Simulation summary

F at the Σ13 (510)[001] symmetric tilt grain boundary in bcc Mo, substituting for Mo 0.8 Å from the boundary plane, one solute atom per 0.76 nm² by r2SCAN (remark: this method missed its lab check; the solute relaxes over 1 Å off that site) => energy of the segregated solute minus that of the solute on a substitutional site in bulk Mo -2.91 eV
one tungsten atom on free-standing graphene with a six-atom hole (one ring) whose 6 rim atoms are replaced by nitrogen by RPBE on r²SCAN+rVV10 geometries (remark: the same calculation in r2SCAN+rVV10 missed its lab check) => binding energy at the most stable site, relative to the free atom (positive = bound) 5.09 eV, lowest-energy-site energy with respect to an adatom on the pristine monolayer -5.04 eV
SiFI3(ads) → SiI3(ads) + F(ads) on Si-terminated IrSi(011) (axes b < a < c) by harmonic transition-state theory on optB88-vdW//rev-vdW-DF2 (remark: the same calculation in rev-vdW-DF2 missed its lab check on barriers; the path may rise further; only an estimate, as no saddle converged) => log10 of the forward rate coefficient in s⁻¹ at 200 °C 11.0, log10 of the forward rate coefficient in s⁻¹ at 300 °C 11.3, log10 of the forward rate coefficient in s⁻¹ at 400 °C 11.6, log10 of the backward rate constant in site⁻¹ s⁻¹ at 300 °C and unit coverages -2.9, log10 of the reaction probability per incident gas molecule at 300 °C 0.0
CoSi2 (space group Fm-3m), neutral Co vacancy, rich limits set by the pure elements or spontaneous vacancies, ignoring other compounds by optB86b-vdW on r²SCAN geometries (remark: not checked against measurements) => formation energy under Co-rich conditions 2.11 eV, formation energy under Si-rich conditions 0.77 eV
thermal ALD of Rh on Rh(111) from Rh(EtCp)(cod), then HCOOH, doses: 10 Pa for 2 s then 100 Pa for 10 s, with 5 s purges, cod: 1,5-cyclooctadiene by a mean-field microkinetic model on rev-vdW-DF2 (worse than guessing on published processes) (remark: this model missed its lab check; the model has no sink for the precursor's carbon, so any that stays limits growth; no growth of Rh, with solid C favoured; that may be false, as this functional puts deposition too far uphill) => net GPC (Rh, 100 °C) 0.00 atoms/nm², net GPC (Rh, 200 °C) 0.00 atoms/nm², net GPC (Rh, 300 °C) 0.00 atoms/nm², net GPC (Rh, 400 °C) 0.00 atoms/nm²
gas-phase reaction Al(N(CH3)2)(CH3)2 → Al(CH3N)(CH3)2 + CH3 by r²SCAN+rVV10//PBE0-D3(BJ) (remark: not checked against measurements) => ΔH_rxn at 298 K 329.1 kJ/mol
3C-SiC (space group F-43m), molybdenum-for-silicon substitution by HSE06 => free-to-bound emission linewidth at 300 K (hole capture in charge state 0) 0.41 eV
V_O in a-In-Ga-Zn-O (In:Ga:Zn = 10:1:1), 177-atom sample no. 7 by DD-PBE0 + transition-state theory with r²SCAN prefactors (remark: a learned potential made the glass; not checked against measurements; the highest saddle's energy is only estimated; corrected for the glass's own relaxation) => trap-limited defect diffusivity at 300 °C as log10(D in cm²/s), E_F at the CBM, trapping in charge state 0 -12.4, trap-limited defect diffusivity at 400 °C as log10(D in cm²/s), E_F at the CBM, trapping in charge state 0 -10.9
F-terminated Si0.5Ge0.5(100)-(2×1) with one F per dimer atom, etch step (*Ge)2(*GeF)SiF + HF(g) → (*Ge)(*GeF)SiF2 + *GeH (HF breaking the Si-Ge back bond), at the Si that starts bonded to F at 1.59, Ge at 2.38, Ge at 2.38 and Ge at 2.46 Å, whose 2.38 Å bond breaks, 1.22 nm² cell by transition-state theory on RPBE//r²SCAN+rVV10 (remark: r2SCAN+rVV10 missed its lab check on barriers; one random arrangement of the alloy) => decadic logarithm of the barrier-crossing frequency per vacant site in s⁻¹ from the gas at 1 Torr and 25 °C -20.0, decadic logarithm of the barrier-crossing frequency per vacant site in s⁻¹ from the gas at 1 Torr and 250 °C -10.2, decadic logarithm of the barrier-crossing frequency per vacant site in s⁻¹ from the gas at 1 Torr and 600 °C -4.9
B1 MgO, gold-for-magnesium substitution by HSE06 => nearest-neighbor Au-O distance (charge state 0) 2.19 angstrom, Au dopant offset from the lattice site at q = 0 0.00 angstrom, nearest-neighbor Au-O distance (charge state -1) 2.32 angstrom, Au dopant offset from the lattice site at q = -1 0.01 angstrom
gas-phase reaction AsF3 + NH3 → AsF2(NH2) + HF by transition-state theory on CCSD(T)//PBE0-D3(BJ) (remark: not checked against measurements; the barrier from the reactants' complex may be much higher) => log10(k_obs/s⁻¹) under pseudo-first-order conditions, 100 Pa co-reactant, 200 °C -4.1, log10(k_obs/s⁻¹) under pseudo-first-order conditions, 100 Pa co-reactant, 300 °C -2.9, log10(k_obs/s⁻¹) under pseudo-first-order conditions, 100 Pa co-reactant, 400 °C -2.0
amorphous indium gallium zinc oxide (In:Ga:Zn = 3:1:1 in atomic ratio) with interstitial oxygen, at a site where it rests at charge 0 as a peroxide ion, with O bonded to Zn at 1.97 Å, Ga at 2.04 Å, and O bonded to In at 2.09 Å, In at 2.19 Å by HISS (remark: a learned potential made the glass; not checked against measurements, and a related check on crystals missed; a single hole may be bound too weakly; one site in one model) => correlation energy U including structural relaxation -1.61 eV
RuOF4* dissociation to RuOF3* + F* at the (0001) surface of ruthenium by rev-vdW-DF2 (remark: this method puts whole depositions too far uphill) => energy change of the surface reaction, each species adsorbed on its own -0.41 eV
wurtzite ZnO (space group P6_3mc), Mn_i diffusion, path: the lowest for long-range travel, charge +2 by r2SCAN (remark: not checked against measurements) => activation energy for migration 0.57 eV
Cp adsorbed on Al/Ni-terminated NiAl(110) precovered with 2.4 Ni(Cp) per nm², 1.64 nm² cell by RPBE//rev-vdW-DF2 (remark: the same calculation in rev-vdW-DF2 missed its lab check on clean surfaces) => ΔE_form (ref. CH4(g) and H2(g)) 8.33 eV
gas-phase reaction GaBr3(PMe3) → GaBr3 + PMe3 by PBE0-D3(BJ) (remark: this method missed its lab check) => bond strength as the dissociation enthalpy at T = 298 K 154.2 kJ/mol, molar reaction entropy Δ_rS_m at 298 K and 1 bar 161 J/(mol K)